AgH4WNS4 in I-4, Se substituting for N, 1 in 4
functional: r²SCAN+D3(BJ)
total spin magnetic moment of the cell: 1 Bohr magnetons
maximum local spin moment: 0.523 Bohr magnetons

orthorhombic ordered PbSnSe₀.₅S₀.₅Te in Pmm2, #25
functional: M06-SX
remark: doubtful: it includes the strain energy of another functional's geometry
mixing enthalpy with respect to Pmm2 PbSnSeTe and Pmm2 PbSnSTe: 1.461 meV atom⁻¹

monoclinic N₃NbSr₂ in C2/c, #15, point defect Si_N (site 3 of 4), site fraction 1/12
functional: PBEsol+SOC
total spin magnetic moment of the cell: 1.004 Bohr magnetons
maximum local spin moment: 0.186 Bohr magnetons
maximum on-site orbital magnetic moment (absolute value): 0.000 Bohr magnetons

rhombohedral Co₂Pd₃ in R-3m, #166, (10-11) face, slab thickness = 6.9 Å
functional: r2SCAN meta-GGA
DOS near EF (about ±0.2 eV): 0.977 states/eV per atom
near-EF spin polarization: -59.44 %
maximum local spin moment: 2.164 Bohr magnetons